Calculated properties

PBEsol run on tetragonal KLaRu₂O₆ (space group P4/mmm) (remark: doubtful) finished: formation energy from the elements = -1.83 eV atom⁻¹